Computed values

Within PBEsol, IrNiSi2 (110) (space group Pmm2) (thickness t = 6.7 Å) is found to have a mean distance to the nearest neighbour of 2.323 Å, a distance between the film's outermost nuclei of 4.673 Å and a shortest distance between two atoms of 2.244 Å.

Within PBEsol, the (11-20) surface of Ru2Ni (space group P-3m1) (5.3 Å film) is found to have a mean distance to the nearest neighbour of 2.458 Å, a distance between the film's outermost nuclei of 3.648 Å and a shortest distance between two atoms of 2.440 Å.

A (110)-cut slab of mercuric selenide (HgSe) (roughly 9 Å in thickness, outermost Se sites occupied by S) was studied in PBEsol, where its mean distance to the nearest neighbour equals 2.522 Å, its height between the outermost atoms equals 6.554 Å and its distance from a replaced site to the nearest atom of the rest of the film equals 2.487 Å.

Within PBEsol, CuGaOS (11-20) (space group P3m1) (thickness t = 6.9 Å) is found to have a mean distance to the nearest neighbour of 2.024 Å, a distance between the film's outermost nuclei of 6.716 Å and a shortest distance between two atoms of 1.844 Å.

Within PBEsol, the (100) surface of YNbO4 (space group P21) (15.3 Å film) is found to have a mean distance to the nearest neighbour of 1.995 Å, a distance between the film's outermost nuclei of 14.72 Å and a shortest distance between two atoms of 1.816 Å.

Within PBEsol, ordered NiP0.5As0.5 (11-20) (space group P-6m2) (thickness t = 3.5 Å) is found to have a mean distance to the nearest neighbour of 2.216 Å, a distance between the film's outermost nuclei of 2.445 Å and a shortest distance between two atoms of 2.185 Å.

The (10-10) surface of MgYAg (space group P-62m) (19.6 Å film) was studied in r2SCAN, where its mean distance to the nearest neighbour equals 2.913 Å, its distance between the film's outermost nuclei equals 18.39 Å and its shortest distance between two atoms equals 2.788 Å.

Within PBEsol, ordered Mg0.25Cd0.5Zn0.25O (11-20) (space group P3m1) (thickness t = 6.8 Å) is found to have a mean distance to the nearest neighbour of 1.998 Å, a distance between the film's outermost nuclei of 5.633 Å and a shortest distance between two atoms of 1.877 Å.

Within PBE, NbReSi (10-10) (space group P-62m) (thickness t = 17.9 Å) is found to have a mean distance to the nearest neighbour of 2.528 Å, a distance between the film's outermost nuclei of 16.23 Å and a shortest distance between two atoms of 2.364 Å.

Within PBEsol, the (010) surface of LiTi2O4 (space group Imm2) (8.0 Å film) is found to have a mean distance to the nearest neighbour of 1.901 Å, a distance between the film's outermost nuclei of 6.711 Å and a shortest distance between two atoms of 1.812 Å.

A (010)-cut slab of ordered TaAs0.5P0.5 (~8 Å thick ({100} of the parent tetragonal lattice), outermost As replaced by Sb) was studied in LDA, where its mean distance to the nearest neighbour equals 2.526 Å, its height between the outermost atoms equals 7.717 Å and its distance from a replaced site to the nearest atom of the rest of the film equals 2.899 Å.

Within LDA, the (111) surface of L12 Pt3Zn (space group Pm-3m) (6.7 Å film) is found to have a mean distance to the nearest neighbour of 2.684 Å, a distance between the film's outermost nuclei of 4.540 Å and a shortest distance between two atoms of 2.671 Å.